DFT results

Q: What does DFT-HSE06 give for a Pd_Al center in AlAs₈Ga₇ (F4̄3m) (an ordered alloy, with the pure elements as reservoirs) (remark: a hybrid suits this metal reservoir poorly; not checked against measurements)?
A: The formation energy (EF = Eg/2) is 2.24 eV, the stable charge state q at midgap EF is -1 e, the charge-state +1 formation energy (EF at the VB maximum) is 2.19 eV, the charge-state 0 formation energy (EF at the VB maximum) is 2.37 eV and the charge-state -1 formation energy (EF at the VB maximum) is 2.98 eV.

Task: estimate the DFT-HSE06 result for Si on Mg's site in MgZn3Se4 (P-43m) (an ordered alloy, with the pure elements as reservoirs) (remark: not checked against measurements).
Answer: formation energy (EF = Eg/2) 2.87 eV, stable charge state q at midgap EF 2 e, charge-state +2 formation energy (EF at the VB maximum) 0.23 eV and charge-state 0 formation energy (EF at the VB maximum) 4.18 eV

Task: estimate the r2SCAN with HSE06 band edges result for a Niᵢ center in zinc blende SZn (F4̄3m) (with the pure elements as reservoirs) (remark: a lower state may be missing; not checked against measurements).
Answer: formation energy (EF = Eg/2) 2.15 eV and stable charge state q at midgap EF 0.00 e

Task: estimate the DFT-HSE06 result for a Pd_Si center in CN₄Si₂ (Aea2) (with the pure elements as reservoirs) (remark: a hybrid suits this metal reservoir poorly; not checked against measurements).
Answer: formation energy (EF = Eg/2) 7.04 eV, stable charge state q at midgap EF -1 e, charge-state +1 formation energy (EF at the VB maximum) 8.03 eV, charge-state 0 formation energy (EF at the VB maximum) 8.39 eV, charge-state -1 formation energy (EF at the VB maximum) 9.93 eV and charge-state -2 formation energy (EF at the VB maximum) 12.96 eV

Q: What does DFT-HSE06 give for a Pt_Ti center in tetragonal O₃PbTi (P4mm) (with the pure elements as reservoirs) (remark: a hybrid suits this metal reservoir poorly; not checked against measurements)?
A: The formation energy (EF = Eg/2) is 9.24 eV, the stable charge state q at midgap EF is 0.00 e, the charge-state +1 formation energy (EF at the VB maximum) is 9.03 eV, the charge-state 0 formation energy (EF at the VB maximum) is 9.24 eV, the charge-state -2 formation energy (EF at the VB maximum) is 12.55 eV and the charge-state -4 formation energy (EF at the VB maximum) is 16.86 eV.

Q: What does DFT-HSE06 give for an Agᵢ center in 2H-MoTe₂ (with the pure elements as reservoirs) (remark: a lower state may be missing; not checked against measurements)?
A: The formation energy (EF = Eg/2) is 1.37 eV, the stable charge state q at midgap EF is 1 e, the charge-state +1 formation energy (EF at the VB maximum) is 0.77 eV and the charge-state 0 formation energy (EF at the VB maximum) is 1.82 eV.